Task: estimate the r2SCAN+rVV10 result for BeY₂Te₄ (Pnma).
Answer: E_form -1.3 eV/atom

Q: What does r2SCAN meta-GGA give for TcPtP₈F₂₄ (P4̄3m)?
A: The E_form is -2.4 eV/atom.

Q: What does r2SCAN meta-GGA give for VLi₂B₄ (R3̄m)?
A: The E_form is -0.5 eV/atom.

Task: estimate the r2SCAN+rVV10 result for ZnCuRbS₂ (I4̄m2).
Answer: E_form -0.9 eV/atom

Task: estimate the r2SCAN meta-GGA result for CuIrNi₆ (P4/nmm).
Answer: E_form 0.0 eV/atom

Task: estimate the r2SCAN meta-GGA result for Ni6RuPt5 (Pmmm).
Answer: E_form -0.1 eV/atom

Q: What does r2SCAN meta-GGA give for LaPaO4 (Pbcm)?
A: The E_form is -3.8 eV/atom.

Q: What does optB86b-vdW give for Na2Li7As3 (P-3m1)?
A: The E_form is -0.7 eV/atom.

Q: What does optB86b-vdW give for TaTe₂I₂ (C2/m)?
A: The E_form is -0.3 eV/atom.

Q: What does r2SCAN+rVV10 give for BeZn₃O₄ (P4̄3m) (no spin)?
A: The E_form is -1.9 eV/atom.

Q: What does r2SCAN meta-GGA give for Sr₄Ce₄O₁₃ (P1)?
A: The E_form is -3.2 eV/atom.

Task: estimate the HSE06 hybrid DFT result for LiSbS₂ (R3̄).
Answer: E_form -0.7 eV/atom

Q: What does HSE06+D3 give for Cd10TiGe4S20 (I-4)?
A: The E_form is -0.7 eV/atom.

Task: estimate the r2SCAN+rVV10 result for Cu₂SrTe₂ (Pnma).
Answer: E_form -0.8 eV/atom

Task: estimate the r2SCAN meta-GGA result for Pt₅MoSi (P4/mmm).
Answer: E_form -0.4 eV/atom

Task: estimate the r2SCAN+rVV10 result for Au₂SrO₄ (P4₂/mmc).
Answer: E_form -1.1 eV/atom